Relaxed structures from a DFT study of Nb on Zn's site in MgZn3Se4 (P-43m)

They can include metastable forms and reference structures, such as a clean host or a free molecule. Learned potentials proposed many of the starting structures, and made any amorphous part.

A periodic cell (Mg12NbSe48Zn35, atomic moments summing to 2.1 μB), relaxed in r2SCAN with forces of up to 0.13 eV/Å left:
96
Lattice="5.7376 11.4751 5.7376 5.7376 5.7376 -11.4751 -5.7376 11.4751 -5.7376" pbc="T T T"
Mg 0.024 17.254 -17.159
Zn -0.006 14.359 -14.347
Se 1.474 15.748 -12.946
Zn 2.857 14.345 -11.482
Mg 0.013 17.233 -11.489
Zn 2.968 20.042 -11.409
Se 4.041 10.168 -10.21
Se 1.42 12.985 -10.012
Se 4.278 15.718 -10.003
Se -1.483 15.767 -10.026
Se 1.49 18.667 -9.994
Se 4.303 21.5 -9.966
Nb 5.643 8.809 -8.721
Zn 2.779 11.532 -8.59
Zn 5.738 14.318 -8.608
Zn -0.034 14.383 -8.614
Zn 2.871 17.184 -8.604
Zn 0.006 20.07 -8.614
Zn 5.73 20.06 -8.606
Zn 2.866 22.966 -8.594
Zn 8.591 22.951 -8.617
Se 4.235 7.208 -7.195
Se 1.448 9.999 -7.209
Se -1.465 12.945 -7.218
Se 4.28 12.91 -7.203
Se 1.472 15.729 -7.198
Se 7.203 15.729 -7.208
Se 4.265 18.662 -7.205
Se 1.464 21.482 -7.21
Se 7.162 21.493 -7.242
Se 4.26 24.438 -7.201
Se 7.34 10.001 -7.108
Zn 8.52 20.036 -5.822
Zn 2.868 20.076 -5.752
Zn 2.844 8.6 -5.728
Mg 0 11.478 -5.743
Mg 5.772 11.457 -5.72
Zn -2.82 14.341 -5.726
Zn 2.879 14.321 -5.745
Zn 8.618 14.364 -5.722
Mg 0.019 17.209 -5.731
Mg 5.73 17.191 -5.737
Mg 5.721 22.957 -5.739
Se 1.466 7.184 -4.267
Se -1.447 9.993 -4.289
Se 4.271 9.996 -4.273
Se 1.48 12.929 -4.268
Se 7.21 12.959 -4.261
Se -1.432 15.745 -4.253
Se 4.26 15.728 -4.27
Se 10.003 15.767 -4.258
Se 1.474 18.692 -4.264
Se 7.182 18.673 -4.274
Se 4.251 21.488 -4.276
Se -4.178 12.937 -4.228
Zn 2.863 5.721 -2.857
Zn 0.01 8.598 -2.892
Zn 2.868 11.453 -2.868
Zn 0.031 14.336 -2.856
Zn 5.721 14.332 -2.86
Zn 2.866 17.209 -2.877
Zn 0.024 20.106 -2.853
Zn 5.714 20.084 -2.88
Zn 2.857 22.962 -2.874
Zn -2.802 11.45 -2.842
Zn -2.813 17.217 -2.838
Zn 8.579 17.217 -2.849
Se 1.472 4.252 -1.453
Se -1.484 7.232 -1.505
Se 4.283 7.186 -1.471
Se 1.49 9.968 -1.465
Se 4.263 12.927 -1.464
Se 1.483 15.745 -1.458
Se 7.179 15.739 -1.463
Se -1.442 18.708 -1.452
Se 4.264 18.677 -1.476
Se -1.407 12.921 -1.441
Se 1.467 21.511 -1.447
Mg 0.002 5.79 -0.063
Zn 2.886 8.569 0.004
Mg 0.04 11.433 0.016
Mg 5.735 11.463 0.003
Zn 2.869 14.327 0.002
Zn 8.589 14.345 0.004
Mg 0.011 17.215 0.007
Mg 5.721 17.209 0.004
Zn 2.868 20.08 -0.009
Se 1.482 7.171 1.483
Se 4.274 9.99 1.469
Se 1.48 12.927 1.478
Se 7.191 12.947 1.468
Se 4.261 15.738 1.474
Se 1.466 18.697 1.465
Zn 2.878 11.452 2.87
Zn 5.726 14.345 2.876
Se 4.271 12.925 4.27

A periodic cell (Mg12NbSe48Zn35, charge +2, atomic moments summing to 0.8 μB), relaxed in r2SCAN:
96
Lattice="5.7376 11.4751 5.7376 5.7376 5.7376 -11.4751 -5.7376 11.4751 -5.7376" pbc="T T T"
Zn 2.958 17.114 -14.251
Se 4.255 12.926 -12.941
Se 1.457 15.718 -12.935
Zn 2.87 14.324 -11.462
Mg 0.031 17.163 -11.432
Zn 2.965 19.969 -11.368
Se 4.217 9.984 -9.983
Se 1.456 12.93 -10.008
Se 7.196 12.947 -10.012
Se -1.483 15.734 -10.009
Se 4.265 15.733 -10.015
Se 1.457 18.659 -9.986
Se 4.282 21.478 -10
Nb 5.739 8.59 -8.6
Zn -0.005 14.341 -8.607
Zn 5.736 14.36 -8.609
Zn 2.879 17.179 -8.591
Zn 5.738 20.048 -8.606
Zn 0.004 20.073 -8.573
Zn 2.861 22.928 -8.6
Zn 5.733 25.781 -8.605
Zn 2.795 11.553 -8.516
Se 4.205 7.199 -7.22
Se 1.447 10 -7.2
Se 7.262 9.987 -7.22
Se -1.472 12.931 -7.215
Se 4.283 12.95 -7.198
Se 1.467 15.721 -7.209
Se 7.212 15.739 -7.21
Se 4.263 18.671 -7.209
Se 1.471 21.469 -7.201
Se 7.196 21.482 -7.216
Se 4.265 24.402 -7.208
Zn 8.595 14.328 -5.755
Zn -2.785 14.427 -5.826
Mg 5.716 17.189 -5.753
Zn 8.505 19.976 -5.842
Mg -0.012 11.48 -5.723
Mg 5.703 11.502 -5.695
Zn 2.861 14.34 -5.723
Mg 0.024 17.212 -5.746
Zn 2.868 20.068 -5.736
Mg 5.723 22.934 -5.736
Zn 2.869 25.796 -5.741
Zn 2.788 8.68 -5.644
Se 1.455 7.186 -4.271
Se -1.467 9.984 -4.274
Se 4.279 9.997 -4.252
Se -4.2 12.944 -4.25
Se 1.473 12.927 -4.268
Se 7.217 12.93 -4.273
Se -1.444 15.736 -4.267
Se 4.27 15.729 -4.267
Se 10.018 15.718 -4.28
Se 1.475 18.672 -4.267
Se 7.179 18.67 -4.272
Se 4.259 21.477 -4.267
Zn 8.523 17.107 -2.959
Zn 2.872 5.738 -2.872
Zn -0.003 8.59 -2.864
Zn 2.862 11.47 -2.852
Zn 0.045 14.343 -2.862
Zn 5.727 14.326 -2.872
Zn 2.868 17.199 -2.875
Zn -2.788 17.293 -2.948
Zn 0.01 20.071 -2.881
Zn 5.7 20.078 -2.868
Zn 2.854 22.941 -2.879
Se 1.456 4.268 -1.483
Se 4.268 7.186 -1.467
Se 1.469 9.984 -1.477
Se -1.435 12.929 -1.462
Se 4.274 12.926 -1.469
Se 1.486 15.734 -1.465
Se 7.2 15.724 -1.468
Se -1.453 18.673 -1.462
Se 4.262 18.673 -1.47
Se 1.473 21.476 -1.464
Mg 0.031 5.766 -0.035
Zn 2.878 8.6 -0.013
Mg 0.031 11.448 0.015
Mg 5.737 11.461 0.001
Zn 2.877 14.323 -0.005
Mg 0.017 17.194 -0.004
Mg 5.724 17.201 -0.015
Zn 2.861 20.059 -0.004
Se 4.274 9.985 1.464
Se 1.48 12.934 1.471
Se 7.203 12.938 1.465
Se 4.271 15.735 1.46
Se 1.469 18.669 1.47
Zn 2.876 11.45 2.847
Zn 5.735 14.339 2.838
Zn 2.875 17.196 2.85
Se 4.281 12.93 4.254
Mg 5.707 11.434 5.701

A periodic cell (Mg6NbSe24Zn17, atomic moments summing to 2.1 μB), relaxed in r2SCAN with forces of up to 0.22 eV/Å left:
48
Lattice="-5.7376 -5.7376 5.7376 -5.7376 5.7376 5.7376 -5.7376 0 -11.4751" pbc="T T T"
Se -7.291 1.446 -7.169
Zn -8.509 -2.83 -5.842
Mg -5.745 0.004 -5.76
Zn -8.671 2.84 -5.719
Se -9.74 -4.5 -4.521
Se -7.197 -1.471 -4.283
Se -10.033 1.432 -4.263
Nb -11.331 -3.071 -3.049
Zn -8.594 -0.005 -2.87
Zn -2.867 -0.019 -2.883
Zn -5.708 2.817 -2.888
Zn -11.467 2.863 -2.901
Se -7.199 -4.284 -1.481
Se -4.272 -1.484 -1.488
Se -12.91 1.451 -1.533
Se -7.203 1.461 -1.476
Se -10.005 4.264 -1.49
Se -9.982 -1.455 -1.45
Zn -8.594 -2.879 -0.005
Mg -11.501 -0.016 -0.014
Mg -5.755 -0.031 -0.02
Zn -8.619 2.855 -0.015
Se -9.987 -4.297 1.445
Se -12.905 -1.555 1.441
Se -4.291 1.44 1.44
Se -10.018 1.451 1.449
Se -7.221 -1.477 1.468
Se -1.48 -1.467 1.463
Se -7.218 4.246 1.458
Zn -5.758 2.826 2.844
Zn -11.472 2.85 2.848
Zn -5.758 -2.876 2.863
Zn -14.237 -0.106 2.879
Zn -8.621 -0.008 2.859
Zn -2.906 -0.017 2.864
Se -10.027 -1.475 4.248
Se -4.29 4.216 4.227
Se -7.225 -4.271 4.263
Se -4.291 -1.482 4.266
Se -7.227 1.453 4.268
Zn -8.648 -2.872 5.719
Mg -11.485 -0.015 5.738
Mg -5.774 -0.026 5.745
Zn -8.615 2.864 5.732
Mg -5.768 5.668 5.658
Se -7.297 -1.449 7.199
Se -10.037 1.483 7.194
Zn -8.663 0.014 8.605

A periodic cell (Mg12NbSe48Zn35, atomic moments summing to 2.1 μB), relaxed in r2SCAN:
96
Lattice="5.7376 11.4751 5.7376 5.7376 5.7376 -11.4751 -5.7376 11.4751 -5.7376" pbc="T T T"
Zn 0.001 14.349 -14.35
Se 4.268 12.931 -12.932
Se 1.47 15.752 -12.949
Zn 2.86 8.63 -11.466
Mg 5.726 11.461 -11.454
Zn 2.868 14.346 -11.485
Mg -0.011 17.231 -11.492
Zn 2.879 20.098 -11.467
Se 4.217 10.044 -9.975
Se 1.463 12.963 -10.034
Se 4.272 15.74 -10.015
Se -1.466 15.752 -10.019
Se 1.474 18.681 -10.02
Se 4.281 21.487 -10.003
Nb 5.909 8.427 -8.781
Zn 2.85 5.741 -8.584
Zn 0.006 8.601 -8.608
Zn 2.823 11.505 -8.599
Zn 5.734 14.335 -8.61
Zn 0.024 14.364 -8.647
Zn 2.872 17.209 -8.619
Zn 0.004 20.076 -8.617
Zn 5.736 20.077 -8.607
Zn 2.87 22.949 -8.612
Se -1.413 12.94 -7.267
Se 4.214 7.233 -7.174
Se 1.457 10.012 -7.206
Se 7.218 10.041 -7.175
Se 4.264 12.942 -7.212
Se 1.478 15.742 -7.218
Se 7.208 15.739 -7.212
Se 4.274 18.672 -7.214
Se 10.012 18.691 -7.191
Se 1.474 21.476 -7.214
Se 7.203 21.481 -7.213
Se 4.275 24.42 -7.214
Zn -2.77 14.372 -5.821
Mg 0.013 17.212 -5.751
Zn 2.827 8.618 -5.712
Mg -0.001 11.477 -5.739
Mg 5.72 11.482 -5.729
Zn 2.874 14.339 -5.744
Zn 8.603 14.347 -5.732
Mg 5.74 17.206 -5.739
Zn 2.879 20.075 -5.75
Mg 5.741 22.951 -5.744
Zn 2.876 25.813 -5.741
Se -4.008 12.709 -4.483
Se 1.466 7.179 -4.253
Se -1.408 9.948 -4.275
Se 4.263 10.002 -4.267
Se 1.474 12.939 -4.275
Se 7.206 12.947 -4.268
Se -1.456 15.747 -4.271
Se 4.27 15.736 -4.271
Se 10.003 15.76 -4.259
Se 1.479 18.672 -4.286
Se 7.207 18.68 -4.274
Se 4.282 21.473 -4.282
Zn 2.869 5.725 -2.87
Zn 0.023 8.561 -2.85
Zn 2.865 11.464 -2.867
Zn 0.013 14.337 -2.876
Zn 5.734 14.336 -2.867
Zn -2.855 17.216 -2.857
Zn 2.87 17.205 -2.876
Zn 0.011 20.065 -2.886
Zn 2.882 22.944 -2.89
Zn -2.755 11.386 -2.829
Se 1.47 4.263 -1.461
Se 4.273 7.2 -1.476
Se 1.47 9.994 -1.466
Se -1.452 12.948 -1.459
Se 4.267 12.935 -1.468
Se 1.471 15.742 -1.473
Se 7.202 15.73 -1.465
Se -1.457 18.691 -1.463
Se 4.279 18.666 -1.476
Se 1.503 21.443 -1.508
Mg -0.006 22.876 -0.07
Zn 2.873 8.596 -0.003
Mg 0.017 11.471 0.009
Mg 5.743 11.467 -0.003
Zn 2.872 14.341 -0.006
Mg 0.01 17.215 0.001
Mg 5.74 17.203 0.002
Zn 2.886 20.064 -0.004
Se 1.473 7.196 1.47
Se 4.272 10.001 1.47
Se 1.479 12.946 1.473
Se 7.211 12.942 1.466
Se 4.269 15.738 1.471
Se 1.476 18.686 1.472
Zn 2.878 11.475 2.874
Zn 5.743 14.338 2.864
Zn 2.871 17.206 2.87

A periodic cell (Mg6NbSe24Zn17, charge +3), relaxed in HSE06:
48
Lattice="-5.7376 -5.7376 5.7376 -5.7376 5.7376 5.7376 -5.7376 0 -11.4751" pbc="T T T"
Se -7.194 1.505 -7.24
Zn -8.488 -2.73 -5.856
Mg -5.655 -0.034 -5.69
Zn -8.725 3.008 -5.623
Se -7.181 -1.47 -4.265
Se -10.023 1.46 -4.28
Se -10.029 -4.224 -4.227
Se -12.94 -1.501 -4.229
Zn -8.471 0.126 -2.982
Nb -11.482 -2.856 -2.863
Zn -2.869 -0.033 -2.869
Zn -11.475 2.872 -2.871
Zn -5.728 2.864 -2.823
Se -7.181 -4.247 -1.48
Se -10.014 -1.499 -1.506
Se -4.263 -1.464 -1.459
Se -12.927 1.463 -1.459
Se -10.023 4.24 -1.457
Se -7.203 1.471 -1.443
Mg -5.731 -0.011 -0.013
Mg -0.086 -0.03 -0.045
Zn -8.602 2.86 0.025
Zn -8.482 -3.007 0.142
Mg -11.512 0.046 0.066
Se -10.022 -4.267 1.503
Se -12.927 -1.468 1.486
Se -7.2 -1.446 1.459
Se -9.989 1.449 1.465
Se -4.296 1.489 1.479
Se -7.215 4.273 1.459
Zn -2.981 -0.118 2.706
Zn -5.748 -2.873 2.821
Zn -8.607 -0.014 2.868
Zn -11.404 2.864 2.871
Zn -5.809 2.864 2.864
Zn -14.232 -0.118 3.032
Se -7.192 -4.267 4.233
Se -4.288 -1.467 4.255
Se -10.017 -1.443 4.277
Se -7.223 1.448 4.272
Se -4.302 4.27 4.266
Zn -8.738 -3.01 5.59
Mg -5.705 0.044 5.675
Zn -8.611 2.86 5.71
Mg -11.486 -0.01 5.752
Se -10.011 1.472 7.179
Se -7.192 4.24 7.193
Zn -8.746 0.127 8.721

A periodic cell (Mg6NbSe24Zn17, charge +2, net moment 1 μB), relaxed in HSE06:
48
Lattice="-5.7376 -5.7376 5.7376 -5.7376 5.7376 5.7376 -5.7376 0 -11.4751" pbc="T T T"
Se -7.255 1.476 -7.229
Zn -8.527 -2.789 -5.819
Mg -5.682 -0.018 -5.721
Zn -8.682 2.95 -5.666
Se -7.183 -1.464 -4.282
Se -10.023 1.457 -4.282
Se -9.958 -4.254 -4.248
Nb -11.477 -2.863 -2.868
Zn -2.867 -0.033 -2.873
Zn -8.516 0.081 -2.948
Zn -11.472 2.871 -2.874
Zn -5.725 2.86 -2.846
Se -7.176 -4.267 -1.475
Se -9.95 -1.487 -1.493
Se -4.266 -1.473 -1.467
Se -12.922 1.458 -1.466
Se -7.201 1.47 -1.46
Se -10.013 4.251 -1.465
Mg -11.489 0.02 0.034
Mg -5.737 -0.015 -0.017
Mg -0.049 -0.016 -0.023
Zn -8.601 2.86 0.012
Zn -8.52 -2.965 0.088
Se -10.013 -4.277 1.484
Se -12.925 -1.474 1.471
Se -7.2 -1.459 1.461
Se -9.993 1.449 1.459
Se -4.294 1.47 1.467
Se -7.206 4.263 1.461
Zn -5.747 -2.878 2.837
Zn -2.942 -0.081 2.765
Zn -8.605 -0.014 2.865
Zn -11.432 2.861 2.862
Zn -5.777 2.86 2.867
Zn -14.267 -0.077 2.962
Se -7.196 -4.277 4.246
Se -10.012 -1.458 4.27
Se -4.285 -1.474 4.26
Se -7.215 1.447 4.271
Se -4.292 4.274 4.272
Zn -8.691 -2.966 5.639
Mg -11.475 -0.014 5.75
Mg -5.722 0.018 5.696
Zn -8.607 2.86 5.715
Se -7.261 -1.488 7.222
Se -10.008 1.47 7.189
Se -7.194 4.25 7.193
Zn -8.693 0.08 8.676

A periodic cell (Mg6NbSe24Zn17, charge +1, net moment 2 μB), relaxed in HSE06:
48
Lattice="-5.7376 -5.7376 5.7376 -5.7376 5.7376 5.7376 -5.7376 0 -11.4751" pbc="T T T"
Se -7.259 1.42 -7.163
Zn -8.559 -2.836 -5.779
Mg -5.707 -0.029 -5.708
Zn -8.658 2.902 -5.695
Se -9.961 -4.313 -4.307
Se -7.198 -1.475 -4.264
Se -10.021 1.46 -4.263
Nb -11.48 -2.865 -2.865
Zn -8.551 0.046 -2.899
Zn -2.87 -0.014 -2.87
Zn -11.476 2.875 -2.869
Se -7.193 -4.27 -1.469
Se -4.271 -1.462 -1.462
Se -12.932 1.461 -1.473
Se -7.194 1.479 -1.463
Se -10.009 4.263 -1.466
Se -9.953 -1.428 -1.427
Zn -8.551 -2.909 0.05
Mg -11.484 0.035 0.035
Mg -5.74 -0.003 -0.005
Zn -8.601 2.87 0.004
Se -10.005 -4.273 1.472
Se -12.932 -1.475 1.46
Se -7.198 -1.457 1.474
Se -9.997 1.475 1.471
Se -4.283 1.467 1.468
Se -7.206 4.274 1.462
Zn -2.92 -0.049 2.827
Zn -11.465 -2.873 2.87
Zn -5.749 -2.873 2.866
Zn -14.297 -0.047 2.91
Zn -8.607 -0.002 2.868
Zn -11.453 2.868 2.878
Zn -5.76 2.868 2.858
Se -7.21 -4.273 4.264
Se -10.017 -1.456 4.263
Se -4.285 -1.475 4.279
Se -7.216 1.474 4.265
Se -4.281 4.265 4.265
Zn -8.663 -2.909 5.685
Mg -11.477 -0.004 5.744
Mg -5.733 0.035 5.704
Zn -8.613 2.87 5.731
Mg -5.772 5.71 5.711
Se -7.264 -1.429 7.165
Se -10.021 1.479 7.199
Se -7.206 4.262 7.204
Zn -8.664 0.046 8.636

A periodic cell (Mg6NbSe24Zn17, net moment 3 μB), relaxed in HSE06:
48
Lattice="-5.7376 -5.7376 5.7376 -5.7376 5.7376 5.7376 -5.7376 0 -11.4751" pbc="T T T"
Se -7.217 -1.444 -9.987
Se -10.037 -1.496 -7.159
Se -7.371 1.424 -7.13
Zn -8.51 -2.85 -5.777
Mg -5.733 0.026 -5.764
Mg -11.483 -5.712 -5.71
Mg -11.505 -0.026 -5.697
Zn -8.706 2.886 -5.698
Se -9.841 -4.317 -4.345
Se -7.153 -1.455 -4.282
Se -10.039 1.445 -4.237
Nb -11.476 -2.928 -2.873
Zn -8.536 0.027 -2.888
Zn -2.869 -0.006 -2.869
Zn -11.476 2.88 -2.869
Se -7.161 -4.279 -1.469
Se -4.269 -1.465 -1.464
Se -9.879 -1.438 -1.453
Se -12.913 1.448 -1.5
Se -7.177 1.502 -1.475
Se -9.999 4.294 -1.486
Zn -8.535 -2.88 0.017
Mg -11.451 -0.026 -0.039
Mg -5.755 -0.007 -0.013
Zn -8.611 2.88 -0.012
Se -9.983 -4.273 1.444
Se -12.917 -1.498 1.424
Se -10.005 1.462 1.442
Se -7.191 -1.454 1.493
Se -4.315 1.458 1.469
Se -7.209 4.271 1.465
Zn -11.452 -2.872 2.834
Zn -5.763 -2.87 2.903
Zn -14.257 -0.039 2.867
Zn -8.608 0.017 2.868
Zn -2.956 -0.038 2.873
Zn -11.448 2.864 2.858
Zn -5.765 2.864 2.879
Se -10.026 -1.453 4.244
Se -7.232 -4.272 4.294
Se -7.21 1.462 4.295
Se -4.325 4.283 4.283
Zn -8.681 -2.878 5.718
Zn -8.603 2.881 5.748
Mg -11.462 -0.006 5.753
Se -7.343 -1.435 7.192
Se -10.039 1.504 7.211
Zn -8.682 0.032 8.628

A periodic cell (Mg6NbSe24Zn17, charge -1, net moment 4 μB), relaxed in HSE06:
48
Lattice="-5.7376 -5.7376 5.7376 -5.7376 5.7376 5.7376 -5.7376 0 -11.4751" pbc="T T T"
Se -7.211 -1.465 -9.979
Zn -8.601 0.012 -8.552
Se -7.183 1.536 -7.289
Se -9.981 -1.489 -7.178
Mg -5.763 0.052 -5.816
Zn -8.601 2.831 -5.791
Zn -8.577 -2.887 -5.703
Mg -11.475 -5.696 -5.648
Mg -11.396 -0.181 -5.525
Se -7.149 -1.452 -4.289
Se -9.974 1.491 -4.254
Se -9.906 -4.302 -4.241
Nb -11.516 -2.475 -3.212
Zn -8.604 -0.037 -2.882
Zn -2.859 -0.031 -2.864
Zn -5.754 2.843 -2.944
Zn -11.457 2.866 -2.871
Se -12.907 1.447 -1.468
Se -7.177 1.464 -1.485
Se -9.989 4.272 -1.462
Se -9.872 -1.483 -1.4
Se -4.247 -1.494 -1.447
Zn -8.541 -2.908 0.041
Mg -11.412 -0.031 -0.026
Mg -5.761 -0.04 -0.009
Zn -8.588 2.856 -0.015
Se -12.923 -1.487 1.404
Se -9.989 -4.317 1.453
Se -7.206 -1.456 1.515
Se -4.336 1.41 1.493
Se -9.981 1.465 1.472
Se -7.188 4.25 1.473
Zn -5.764 -2.829 2.929
Zn -14.279 -0.041 2.865
Zn -8.577 0.033 2.921
Zn -5.766 2.837 2.915
Zn -11.457 2.868 2.861
Se -10.075 -1.473 4.186
Se -7.225 -4.287 4.297
Se -12.887 1.442 4.282
Se -4.341 4.277 4.322
Se -7.128 1.4 4.364
Zn -8.794 -2.967 5.657
Mg -11.436 -0.023 5.761
Zn -8.565 2.832 5.757
Se -7.676 -1.273 6.978
Se -10.073 1.534 7.232
Zn -8.742 0.072 8.7

A periodic cell (Mg6NbSe24Zn17, charge -3, net moment 2 μB), relaxed in HSE06:
48
Lattice="-5.7376 -5.7376 5.7376 -5.7376 5.7376 5.7376 -5.7376 0 -11.4751" pbc="T T T"
Se -7.22 1.508 -7.24
Zn -8.615 2.958 -5.81
Mg -11.422 -5.7 -5.727
Zn -8.602 -2.767 -5.668
Mg -5.798 0.046 -5.743
Mg -11.413 -0.066 -5.552
Se -10.018 1.683 -4.302
Se -9.974 -4.249 -4.239
Se -7.181 -1.387 -4.202
Se -4.296 1.425 -4.211
Zn -9.559 -0.729 -3.606
Nb -11.53 -2.405 -2.96
Zn -5.738 -2.859 -2.878
Zn -2.866 -0.056 -2.864
Zn -11.472 2.985 -2.87
Zn -5.837 2.855 -2.835
Zn -13.402 -0.719 -2.104
Se -7.293 1.441 -1.543
Se -4.281 -1.463 -1.437
Se -12.91 1.683 -1.414
Se -9.992 4.347 -1.417
Se -9.795 -1.467 -1.186
Mg -11.493 -0.012 -0.133
Mg -5.847 0.038 -0.075
Zn -8.555 2.835 -0.042
Zn -8.52 -2.975 0.135
Se -1.483 -1.393 1.427
Se -4.334 1.426 1.436
Se -7.183 4.281 1.445
Se -12.924 -1.421 1.453
Se -7.173 -1.444 1.52
Se -10.02 1.478 1.451
Zn -5.649 -2.872 2.812
Zn -14.314 0 2.881
Zn -2.88 0.017 2.876
Zn -8.593 0.057 2.884
Zn -5.738 2.873 2.882
Se -7.175 -4.303 4.215
Se -10.058 -1.448 4.198
Se -4.285 -1.426 4.264
Se -12.876 1.431 4.307
Se -7.156 1.463 4.312
Zn -8.722 -2.989 5.588
Mg -11.358 0.039 5.811
Zn -8.64 2.823 5.78
Se -7.551 -1.369 6.886
Se -9.922 1.447 7.282
Se -10.04 -1.39 9.951

A periodic cell (Mg6NbSe24Zn17, charge -2, net moment 3 μB), relaxed in HSE06:
48
Lattice="-5.7376 -5.7376 5.7376 -5.7376 5.7376 5.7376 -5.7376 0 -11.4751" pbc="T T T"
Se -7.338 1.462 -7.201
Mg -5.766 0.06 -5.821
Mg -11.453 -5.645 -5.696
Zn -8.656 -2.768 -5.664
Zn -8.75 2.802 -5.696
Se -7.164 -1.386 -4.259
Se -10.034 -4.175 -4.195
Se -10.133 1.401 -4.195
Zn -2.864 -0.048 -2.929
Zn -8.547 0.06 -2.863
Zn -11.555 2.925 -2.84
Nb -11.54 -2.47 -2.643
Zn -13.531 -0.792 -2.108
Se -4.288 -1.462 -1.508
Se -7.17 1.537 -1.48
Se -10.009 4.321 -1.5
Se -13.013 1.673 -1.396
Se -9.641 -1.373 -1.236
Mg -11.636 -0.165 -0.265
Mg -5.774 -0.018 -0.036
Zn -8.671 2.86 -0.029
Zn -8.402 -2.955 0.088
Se -10.107 1.407 1.344
Se -9.997 -4.276 1.429
Se -1.493 -1.418 1.423
Se -4.313 1.455 1.409
Se -7.205 4.261 1.386
Se -13.026 -1.495 1.455
Se -7.135 -1.45 1.542
Zn -5.635 -2.917 2.832
Zn -11.491 -2.828 2.785
Zn -14.341 0.054 2.829
Zn -8.652 0.05 2.794
Zn -11.452 2.854 2.803
Zn -5.746 2.879 2.834
Zn -2.924 -0.017 2.857
Se -7.193 -4.332 4.173
Se -10.051 -1.444 4.169
Se -7.27 1.52 4.215
Se -4.334 -1.418 4.297
Se -12.854 1.426 4.25
Se -4.372 4.248 4.324
Zn -8.679 -2.958 5.547
Mg -5.875 0.009 5.711
Mg -11.364 0.036 5.779
Zn -8.691 2.852 5.773
Se -7.39 -1.531 6.932
Se -9.916 1.421 7.268

A periodic cell (Mg6NbSe24Zn17, charge +3), relaxed in DD-RSH-CAM with forces of up to 0.12 eV/Å left:
48
Lattice="-5.7376 -5.7376 5.7376 -5.7376 5.7376 5.7376 -5.7376 0 -11.4751" pbc="T T T"
Se -7.183 1.501 -7.237
Zn -8.491 -2.738 -5.851
Mg -5.653 -0.036 -5.689
Zn -8.723 3 -5.628
Se -7.174 -1.464 -4.273
Se -10.028 1.447 -4.286
Se -12.922 4.248 -4.283
Se -10.04 -4.228 -4.23
Se -12.926 -1.501 -4.23
Zn -8.474 0.12 -2.976
Nb -11.482 -2.859 -2.863
Zn -2.869 -0.027 -2.869
Zn -11.474 2.866 -2.871
Zn -5.729 2.866 -2.821
Se -7.172 -4.253 -1.475
Se -10.028 -1.5 -1.504
Se -4.267 -1.455 -1.453
Se -12.923 1.451 -1.453
Se -10.03 4.248 -1.455
Se -7.199 1.464 -1.436
Mg -5.731 -0.01 -0.013
Mg -0.088 -0.032 -0.046
Zn -8.603 2.862 0.024
Zn -8.486 -3.002 0.134
Mg -11.514 0.045 0.067
Se -10.03 -4.269 1.494
Se -12.925 -1.464 1.477
Se -7.196 -1.438 1.451
Se -9.996 1.442 1.455
Se -4.305 1.484 1.474
Se -7.21 4.282 1.453
Zn -2.979 -0.111 2.712
Zn -5.747 -2.871 2.819
Zn -8.606 -0.011 2.868
Zn -11.403 2.866 2.87
Zn -5.811 2.865 2.866
Zn -14.235 -0.111 3.026
Se -7.184 -4.268 4.243
Se -4.291 -1.464 4.263
Se -10.02 -1.435 4.285
Se -7.216 1.441 4.282
Se -4.309 4.276 4.274
Zn -8.734 -3.004 5.597
Mg -5.703 0.042 5.674
Zn -8.61 2.862 5.711
Mg -11.486 -0.009 5.752
Se -10.014 1.464 7.172
Zn -8.741 0.121 8.715

A periodic cell (Mg6NbSe24Zn17, charge +2, net moment 1 μB), relaxed in DD-RSH-CAM with forces of up to 0.10 eV/Å left:
48
Lattice="-5.7376 -5.7376 5.7376 -5.7376 5.7376 5.7376 -5.7376 0 -11.4751" pbc="T T T"
Se -7.245 1.47 -7.226
Zn -8.528 -2.792 -5.818
Mg -5.682 -0.019 -5.721
Zn -8.681 2.946 -5.668
Se -9.968 -4.259 -4.252
Se -7.176 -1.458 -4.29
Se -10.029 1.446 -4.289
Se -12.924 4.257 -4.286
Nb -11.477 -2.863 -2.868
Zn -2.867 -0.028 -2.873
Zn -8.516 0.079 -2.946
Zn -11.471 2.867 -2.874
Zn -5.727 2.862 -2.843
Se -7.17 -4.272 -1.469
Se -9.961 -1.484 -1.491
Se -4.272 -1.464 -1.461
Se -12.916 1.448 -1.459
Se -7.196 1.463 -1.452
Se -10.02 4.258 -1.462
Mg -11.488 0.018 0.034
Mg -5.737 -0.014 -0.017
Mg -0.049 -0.016 -0.023
Zn -8.602 2.862 0.012
Zn -8.523 -2.963 0.086
Se -10.022 -4.281 1.476
Se -12.92 -1.469 1.462
Se -7.196 -1.451 1.453
Se -10.001 1.442 1.45
Se -4.301 1.464 1.462
Se -7.2 4.271 1.455
Zn -5.746 -2.876 2.835
Zn -2.941 -0.079 2.767
Zn -8.605 -0.01 2.865
Zn -11.432 2.862 2.862
Zn -5.777 2.86 2.868
Zn -14.268 -0.075 2.96
Se -7.187 -4.281 4.253
Se -10.016 -1.45 4.278
Se -4.29 -1.469 4.268
Se -7.208 1.44 4.28
Se -4.298 4.28 4.28
Zn -8.688 -2.964 5.642
Mg -11.475 -0.014 5.749
Mg -5.723 0.016 5.697
Zn -8.607 2.862 5.716
Se -7.25 -1.486 7.22
Se -10.013 1.463 7.181
Zn -8.691 0.078 8.673
